Computed values

RhNa$_{2}$RbH$_{6}$ (No. 164) by r²SCAN → computed least direct gap 2.86 eV
Cd2OTe (I-42d) by r²SCAN → bulk over shear modulus 4.48, longitudinal sound speed 3.66 km/s, transverse sound speed 1.52 km/s, mean sound speed 1.72 km/s, Debye temperature 178 K, minimum lattice thermal conductivity 0.45 W/(m K)
Rh$_{2}$Se$_{2}$BrCl (No. 8) by r2SCAN+rVV10 → energy above hull 10 meV/atom, cohesive energy 3.96 eV/atom, density 6.12 g/cm³
DyI$_{3}$ (No. 12) by r2SCAN+rVV10 → electron effective mass 0.79 electron masses
Zn$_{4}$AgY$_{5}$ (No. 123) by r²SCAN → permittivity at 633 nm (ε1) 0.74, permittivity at 633 nm (ε2) 15
GaZnZr$_{4}$ (No. 124) by r²SCAN → mean Bader basin volume (Zr) 19.6 Å³, mean Bader basin volume (Zn) 20.8 Å³, mean Bader basin volume (Ga) 21.7 Å³
Sn$_{3}$Pd$_{2}$RhLa$_{3}$ (No. 189) by r²SCAN → permittivity at 633 nm (ε1) 4.1, permittivity at 633 nm (ε2) 20
GdNdLi$_{2}$F$_{8}$ (No. 82) by r²SCAN → net moment without the 4f moments of Nd 7 μB per formula unit, magnetisation without the 4f moments of Nd 0.53 T
URh6Pb (P4/mmm) by r²SCAN → interband ε2 (0.5 eV) 50, interband ε2 (0.75 eV) 58, interband ε2 (1 eV) 57, interband ε2 (1.25 eV) 53, interband ε2 (1.5 eV) 39, interband ε2 (2 eV) 30
Ca5Pa3N8 (R-3m) by r²SCAN → resistivity times mean free path along worst axis 50.3 ×10⁻¹⁶ Ω m², spin polarisation of current 20 %
Al$_{5}$KS$_{8}$ (No. 12) by r²SCAN → formation energy -1.30 eV per atom
ULi$_{3}$Te$_{4}$ (No. 13) by r2SCAN+rVV10 → volume 27.1 Å³ per atom
InIr$_{2}$Ti$_{2}$ (No. 127) by r²SCAN → bulk modulus 186 GPa
AlBa$_{2}$LiGe$_{2}$ (No. 72) by r²SCAN → interband ε2 (0.5 eV) 6.9, interband ε2 (0.75 eV) 5.6, interband ε2 (1 eV) 6.0, interband ε2 (1.25 eV) 8.0, interband ε2 (1.5 eV) 9.2, interband ε2 (2 eV) 18
Pu$_{5}$Cr$_{2}$S$_{12}$ (No. 12) by r²SCAN → hole mass (at 7° from a) 8.0 m_e, hole mass (along b) 22 m_e, hole mass (at 7° from the normal to the ab plane) 38 m_e
NiMn$_{3}$Cr$_{2}$P$_{6}$O$_{24}$ (No. 1) by r2SCAN+U → nearest neighbours (P–O) 1.48 Å, nearest neighbours (Mn–O) 1.83 Å, nearest neighbours (Ni–O) 1.97 Å, nearest neighbours (Cr–O) 1.99 Å
Bi$_{2}$CaF$_{8}$ (No. 12) by r²SCAN → energy above hull 73 meV/atom, cohesive energy 4.23 eV/atom, density 6.69 g/cm³, formation energy with spin-orbit coupling -2.872 eV/atom
Ir$_{7}$Zr$_{3}$Si$_{4}$ (No. 12) by r²SCAN → absorption of a small sphere in water (400 to 700 nm) 10 μm²/μm³, absorption of a small sphere in water (700 to 1350 nm) 4.1 μm²/μm³
La2Pd4AuP3 (P-4m2) by r²SCAN → unscreened plasma energy of free electrons 3.58 eV, least unscreened plasma energy over polarisations 2.46 eV, lowest plasmon 13.56 eV, sunlight absorbed by an opaque piece 49 %, daylight through a 10 nm film 33 %, width of hyperbolic range 0.00 eV
Sn$_{3}$GaBa (No. 107) by r²SCAN → interband ε2 (0.5 eV) 31, interband ε2 (0.75 eV) 13, interband ε2 (1 eV) 16, interband ε2 (1.25 eV) 21, interband ε2 (1.5 eV) 24, interband ε2 (2 eV) 25
La2Ni3RuSn4 (P-4m2) by r²SCAN → elastic constant (C11) 167 GPa, elastic constant (C12) 60.5 GPa, elastic constant (C13) 91.1 GPa, elastic constant (C33) 144 GPa, elastic constant (C44) 47.0 GPa, elastic constant (C66) 48.3 GPa
InFe$_{2}$La$_{2}$ (No. 127) by r²SCAN → formation energy -0.05 eV per atom
SrNi$_{2}$FeP$_{3}$O$_{12}$ (No. 74) by r2SCAN+U → electron density of states mass 20 m_e, effective density of conduction states at 300 K 2.2e+21 per cm³, distance to the next conduction band of its spin 0.00 eV, hole mass 6.9 m_e, hole density of states mass 5.3 m_e, effective density of valence states at 300 K 3.1e+20 per cm³
TlIn2PuI6 (R3) by r2SCAN+rVV10 → magnetisation 0.13 T